formula; symmetry; system; functional; remark; result
MnIn3Mg2S8; R-3m, rhombohedral; -; PBEsol; -; volume 21 Å^3/atom
TiRuRhAl; F-43m; +2.4% biaxial strain in the (110) plane, other dimensions held; TPSS; -; average DOS within approximately ±0.2 eV of the Fermi level 0.073 states/eV per atom
CdSbTe2Cl; C2/m, monoclinic; -; HSE12; -; average electron effective mass 0.22 mₑ
ZnSnPbSe3; Imm2, orthorhombic; -; r2SCAN; -; volume 26 Å^3/atom
CaTlInPbBr6; R3; -; HSE06; -; formation energy -1.3 eV atom⁻¹
SrO2; Pnma, orthorhombic; -; PBEsol; doubtful: the k-points may have missed a band edge, or a crossing of bands; average electron effective mass 1.13 mₑ
Si2C3; C2/m, monoclinic; +2% strain along the [100] axis, no transverse cell relaxation; PBEsol+D3(BJ); -; "hole effective mass (harmonic mean over directions) 0.436 mₑ; strain energy 5.517 meV atom⁻¹; σ (uniaxial, tension positive) 8.746 GPa"
ordered CuGa2S3I0.5Br0.5; P1, triclinic; under 3 GPa; TASK; -; theoretical minimum direct band gap 1.821 eV
ordered In0.8Ga0.2As0.2Sb0.8; Imm2, orthorhombic; -; PET-OMat-S (machine-learned potential); -; "shear modulus (VRH average) 20.29 GPa; Young's modulus E in the Hill approximation 51.96 GPa; Poisson's ratio ν_H in the Hill approximation 0.280; hardness (Vickers, empirical estimate) 3.064 GPa; aggregate compressional wave velocity V_P 3.521 km s⁻¹; isotropic aggregate V_S 1.945 km s⁻¹"
ScYLi2Te4; P2/m, monoclinic; -; SevenNet-0 (machine-learned potential); -; bulk elastic modulus 35 GPa
ZnZrMg; P4/nmm, tetragonal; lattice parameters set to MgZrAg values; PBEsol+SOC; -; average DOS within approximately ±0.2 eV of the Fermi level 0.704 states/eV per atom
Heusler Co2MnSi; -; +1% isotropic strain within the (111) plane; LDA; doubtful: the average over energy may be far from the value at the Fermi level itself, and can even change the other way; "average DOS within approximately ±0.2 eV of the Fermi level 0.358 states/eV per atom; average Fermi velocity 4.503 10⁵ m/s; near-E_F spin polarization 63.94 %"